{"compound": "Li2O", "space_group": "Pn-3m", "method": "GGA-PBEsol", "theoretical smallest valence-to-conduction band gap at the same k-point [eV]": 3.177}
{"compound": "Cu2AlGaO4", "space_group": "P-3m1", "method": "r²SCAN", "bulk modulus K [GPa]": 181}